## BaZnO2 (barium zincate) [P3121]
MACE-MPA-0 (machine-learned potential) results
formation energy: -2.14 eV/atom

## AgCu [C2/m]
PBEsol results
formation energy: 0.09 eV/atom

## TiSnSe4 [P2/m], atomically thin sheet, number of layers: 1
LDA results
formation energy: -0.64 eV/atom

## SnGe3Hf2N8 [Pm]
PET-MAD-S 1.6 (machine-learned potential) results
formation energy: -0.53 eV/atom